the reaction NiCl2* + SiI3* → NiCl* + SiClI3* on Ni/Si-terminated NiSi(111) by r2SCAN+rVV10//rev-vdW-DF2 (remark: this method puts whole depositions too far uphill) -> ΔE of reaction with adsorbates at infinite separation 1.12 eV
surface reaction CH₂CH* + O* ⟶ CH₂C* + OH* on the Mo(321) slab by rev-vdW-DF2 (remark: not checked against measurements) -> ΔE of reaction with adsorbates at infinite separation 0.26 eV
the reaction Ru(CH3C(CH2)C(CH2)CH2)* → Ru* + CH3C(CH2)C(CH2)CH2* on Ru(10-15) by rev-vdW-DF2 (remark: this method puts whole depositions too far uphill) -> ΔE of reaction with adsorbates at infinite separation 0.20 eV
amorphous SiO2 with 4.1 OH per nm², reaction O-H* + HfCp(NMe2)3 → O-Hf(C5H5)(NMe2)2* + HNMe2 (HfCp(NMe2)3 = (cyclopentadienyl)tris(dimethylamido)hafnium) at a full inhibitor layer of butylphosphonic acid (bound by BuPO3H2 + OH* → PC4H10O3* + H2O; 3.4 per nm²), 1.45 nm² cell by rev-vdW-DF2//r2SCAN+rVV10 (remark: not checked against measurements; one patch of a glass that a learned potential made; the separated products may be too high; the slab has a lower form) -> reaction energy including product desorption, relative to the separated reactants 0.57 eV
Si(100)-(2×1), with one H on each dimer atom, reaction PH2(tBu) → PH2* + tBu* (opening one of the surface's Si-Si bonds; PH2(tBu) = (tert-butyl)phosphine), 1.18 nm² cell by optB88-vdW//r2SCAN+rVV10 (remark: not checked against measurements) -> ΔEr for forming the adsorbed products from the non-interacting reactants, with the surface annealed -0.33 eV
CH₃CH₂CH₂CH* dissociation to CH₃CH₂CH₂C* + H* at the (110) surface of tungsten by optB88-vdW//rev-vdW-DF2 (remark: not checked against measurements) -> ΔE of reaction with adsorbates at infinite separation -0.86 eV
BHCl* dissociation to BH* + Cl* at the (211) surface of rhodium by RPBE//rev-vdW-DF2 (remark: not checked against measurements) -> ΔE of reaction with adsorbates at infinite separation -0.83 eV
the reaction SiH2* → SiH* + H* on Cu(111) by optB88-vdW//rev-vdW-DF2 (remark: not checked against measurements) -> ΔE of reaction with adsorbates at infinite separation -0.01 eV
CHCHC(ads) → CHC(ads) + CH(ads) on Si-terminated t-MoSi₂(112) by RPBE//rev-vdW-DF2 (remark: not checked against measurements; the surface itself rearranges) -> ΔE of reaction with adsorbates at infinite separation 0.23 eV
the reaction cyclo[CH(O)CH2CH2CHCHCH2CH2CH]* + O* → cyclo[CCH2CH2CHCH(O)CH2CH2CH]* + OH* on Ir(211) by r2SCAN+rVV10//rev-vdW-DF2 (remark: not checked against measurements) -> ΔE of reaction with adsorbates at infinite separation -0.49 eV
non-crystalline HfO₂ with 6.7 surface OH groups per square nanometer, reaction O-H* + HfCp2Me2 → O-Hf(C5H5)2Me* + CH4 (HfCp2Me2 = bis(cyclopentadienyl)dimethylhafnium) at a full inhibitor layer of acetylacetone (enol) (bound by Hacac + OH* → C5H7O2* + H2O; 3.3 per nm²), less one molecule per cell,, supercell area of 1.19 nm² by optB88-vdW//r2SCAN+rVV10 (remark: not checked against measurements; one patch of a glass that a learned potential made) -> reaction energy from the separated reactants to the adsorbed products 0.25 eV
the reaction SiN(CH3)2* → N(CH3)2* + Si* on Si-terminated C49-TiSi2(021) (axes a < c < b) by rev-vdW-DF2 (remark: not checked against measurements) -> ΔE of reaction with adsorbates at infinite separation -0.11 eV